Simulation summary

1. hydrogenated amorphous silicon nitride (SiN:H) with 20% H (modelled as Si44N62H26), reaction Si-N + H2O → Si-OH + H-N of one molecule with one Si-N bond, at one 1.8 Å bond picked as typical, with the attacked Si bonded to 4 N, and the leaving N to 3 Si at angles of 113° and 140° to the bond, in the product: r²SCAN+rVV10 (remark: the glass is a bond-switching model; the attacked bond doesn't fully break) partial charge of the attacked silicon from Bader analysis 3.11 e, Bader charge of the leaving nitrogen -1.99 e, net atomic charge of the molecule's O from Bader analysis -1.41 e, Bader charge of the transferred hydrogen 0.45 e
2. hydrogenated amorphous silicon carbon nitride (SiCN:H) with 39 at.% H (model composition Si36N22C28H54), reaction Si-N + NH3 → Si-NH2 + H-N of one molecule with one Si-N bond, at one 1.77 Å bond picked for a low transition state, with the attacked Si bonded to 3 N and 1 C, and the leaving N to 3 Si at angles of 118° and 122° to the bond, before the molecule comes: r²SCAN+rVV10 (remark: the glass is a bond-switching model) partial charge of the attacked silicon from Bader analysis 3.03 e, Bader charge of the leaving nitrogen -2.31 e
3. phosphosilicate glass with one P to eight Si (modelled as Si32P4O74), reaction Si-O + HCl → Si-Cl + H-O of one molecule with one Si-O bond, at one 1.63 Å bond picked for a low product, with the attacked Si bonded to 4 O, and the leaving O to 2 Si at an angle of 137° to the bond, with the molecule beside it, before it reacts: r²SCAN+rVV10 (remark: the glass is a bond-switching model; the starting state may be no true minimum) partial charge of the attacked silicon from Bader analysis 3.26 e, Bader charge of the leaving oxygen -1.63 e, net atomic charge of the molecule's Cl from Bader analysis -0.30 e, Bader charge of the transferred hydrogen 0.31 e
4. amorphous SiO_x (x = 1.75) in a supercell of composition Si40O70, reaction Si-O + HF → Si-F + H-O of one molecule with one Si-O bond, transition state of the reaction at one 1.63 Å bond chosen for a low-energy saddle point, where the Si under attack has 4 O neighbours and the leaving O has 2 Si, its other bond lying at 119° to this one: r²SCAN+rVV10 (remark: the glass is a bond-switching model; the attacked bond doesn't fully break) partial charge of the attacked silicon from Bader analysis 3.26 e, Bader charge of the leaving oxygen -1.57 e, net atomic charge of the molecule's F from Bader analysis -0.80 e, Bader charge of the transferred hydrogen 0.70 e